Q: What does rSCAN give for LaGaO3 (lanthanum gallate) in Pm-3m (remark: doubtful)?
A: The hole mass (harmonic mean over directions) is 0.944 m_e.

Q: What does r2SCAN give for ordered In0.8Al0.2As in Cm?
A: The hole mass (harmonic mean over directions) is 0.090 m_e.

Task: estimate the PBEsol result for SnCsH in P2_1/m.
Answer: hole mass (harmonic mean over directions) 1.234 m_e, shear modulus (Hill average) 5.83 GPa, Young's modulus (Hill average) 15.07 GPa, Poisson's ratio (Hill average) 0.293 and longitudinal speed of sound in a polycrystal 2.146 km/s

Q: What does TASK give for CO2 (carbon dioxide) in Pbcn (at 4.5 GPa) (remark: doubtful)?
A: The hole mass (harmonic mean over directions) is 2.505 m_e.

Q: What does r2SCAN give for BiSrSbB2O7 in R3?
A: The hole mass (harmonic mean over directions) is 1.588 m_e.

Q: What does mBJ give for InSiO3 in P-31m?
A: The hole mass (harmonic mean over directions) is 1.294 m_e.

Q: What does HSE06+D3 give for C2H8BrN in C2/m (on the lattice of C2H8IN) (remark: doubtful)?
A: The hole mass (harmonic mean over directions) is 2.700 m_e.

Task: estimate the HISS result for Zn2SeO in P-4m2 (remark: doubtful).
Answer: hole mass (harmonic mean over directions) 0.575 m_e

Q: What does rev-vdW-DF2 give for SbH4Br in P4/nmm?
A: The hole mass (harmonic mean over directions) is 0.970 m_e.

Task: estimate the r2SCAN+rVV10 result for PbNb6O16 in Amm2 (remark: doubtful).
Answer: hole mass (harmonic mean over directions) 1.929 m_e

Task: estimate the rev-vdW-DF2 result for NbI5 (niobium pentaiodide) in P-1 (at 4 GPa).
Answer: hole mass (harmonic mean over directions) 0.351 m_e

Q: What does PBEsol give for AlBa3O4F in I4/mcm?
A: The hole mass (harmonic mean over directions) is 1.836 m_e.

Experiment gives unstrained SnSe (orthorhombic, Pnma) a hole mass of 0.15 m_e (density-of-states).
Q: What does r2SCAN+rVV10 give for α-tin selenide in Pnma (-0.75% uniaxial strain along [001])?
A: The hole mass (harmonic mean over directions) is 0.306 m_e, the energy relative to the unstrained cell is 0.126 meV/atom and the uniaxial stress, positive in tension is -0.161 GPa.

Task: estimate the PBEsol result for Al2Se3 (aluminum selenide) in I4_1md.
Answer: hole mass (harmonic mean over directions) 0.516 m_e, shear modulus (Hill average) 15.08 GPa, Young's modulus (Hill average) 37.86 GPa, elastic constant C11 66.19 GPa and elastic constant C12 11.92 GPa

Q: What does r2SCAN give for C18H16N2O4 in P-1 (remark: doubtful)?
A: The hole mass (harmonic mean over directions) is 4.593 m_e.

Q: What does r2SCAN+D3(BJ) give for C18H12IN3O3 in P-1 (remark: doubtful)?
A: The hole mass (harmonic mean over directions) is 4.799 m_e.

Task: estimate the PBEsol+D3 result for Ag3PS4 (silver thiophosphate) in Pmn2_1 (-3.6% uniaxial strain along [010], other dimensions held).
Answer: hole mass (harmonic mean over directions) 1.007 m_e

Q: What does HLE16 give for Hf4ZrS6Se4 in P3m1 (at 2 GPa)?
A: The hole mass (harmonic mean over directions) is 0.400 m_e.

Task: estimate the r2SCAN+D3(BJ) result for Sb4O2S2TeSe in P-1 (P-1 order with 100% unlike pairs).
Answer: hole mass (harmonic mean over directions) 0.516 m_e and energy relative to the Cm order 1.495 meV/atom

Task: estimate the HSE06 result for fergusonite gadolinium niobate (-1% uniaxial strain along [010]).
Answer: hole mass (harmonic mean over directions) 1.575 m_e and largest spin moment on one atom 6.940 μB

Q: What does PBEsol give for ordered Cd2Sn0.5Si0.5O4 in P2/m (remark: doubtful)?
A: The hole mass (harmonic mean over directions) is 4.884 m_e.

Task: estimate the rev-vdW-DF2 result for AlTe (aluminum monotelluride) in C2/m.
Answer: hole mass (harmonic mean over directions) 0.485 m_e

Task: estimate the OFR2 result for AuYOS in Cmme (+1% biaxial strain in the (001) plane).
Answer: hole mass (harmonic mean over directions) 0.332 m_e, energy relative to the unstrained cell 1.637 meV/atom and mean in-plane stress, positive in tension 1.600 GPa

Task: estimate the PBEsol result for LuSF in R-3m (+3.38% shear strain between [0001] and [11-20]).
Answer: hole mass (harmonic mean over directions) 0.500 m_e, energy relative to the unstrained cell 1.857 meV/atom and shear stress 0.987 GPa

Q: What does PBEsol give for Hf2ZrTiO8 in Pmm2?
A: The hole mass (harmonic mean over directions) is 2.659 m_e.

Task: estimate the mBJ result for GaInBa2O5 in Cm (-0.5% biaxial strain in the (001) plane).
Answer: hole mass (harmonic mean over directions) 3.663 m_e

Task: estimate the GLLB-SC result for CSe2 (carbon diselenide) in P4_2/mnm (at 1.5 GPa) (remark: doubtful).
Answer: hole mass (harmonic mean over directions) 0.675 m_e

Task: estimate the PBEsol result for SiAs2O7 in P6_3/m.
Answer: hole mass (harmonic mean over directions) 2.890 m_e

Q: What does optB86b-vdW give for SnCdCl6 in R-3 (remark: doubtful)?
A: The hole mass (harmonic mean over directions) is 2.111 m_e.

Q: What does mTASK give for InBiSb2S3Te3 in Pm?
A: The hole mass (harmonic mean over directions) is 0.391 m_e and the median energy of the optical transitions is 2.998 eV.

Task: estimate the r2SCAN result for PbSnCs2Se6 in P1 (+2% biaxial strain in the (001) plane, other dimensions held).
Answer: hole mass (harmonic mean over directions) 1.951 m_e

Q: What does TM give for SnLaSbO6 in P-31c (remark: doubtful)?
A: The hole mass (harmonic mean over directions) is 2.832 m_e.